DFT results

We ran MN12-SX on P substituting for N (next to 2 In, 3 Sc and 1 Y) in Y3Sc2InN6 (Cm) (1 in 12) and found that its calculated largest energy gap near the Fermi level is 1.561 eV and its calculated occupied-unoccupied gap is 1.561 eV.
When ZrCuSiAs (P4/nmm) is calculated with SOGGA, the DOS within ~0.4 eV of EF is 0.226 states/eV per atom.
When the (11-20) surface of BaSrPtZn (R3m) (6.7 Å film) is calculated with PBEsol, the DOS within ~0.2 eV of EF is 0.712 states/eV per atom.
When a neutral vacant lutetium site (8-fold site) in Lu5Rh3 (P6_3/mcm) (32-atom supercell) is calculated with r2SCAN, the mean outward relaxation of the nearest neighbours around the defect is 0.037 angstrom and the maximum change in position of a host atom is 0.259 angstrom.